Computed values

With a photodiode's simulation (drift-diffusion, with HSE06's gap and carriers and r2SCAN's spectrum), we obtain for lanthanum orthophosphate (LaPO₄) (space group P2₁/c, monoclinic) (wavelength: 193, thickness: 1000, diameter: 30, bias: 2, gap: HSE06, bands: hse06) a quantum efficiency at a wavelength of 193 nm of 0.00 % and a bandwidth × quantum efficiency of 0.00 GHz.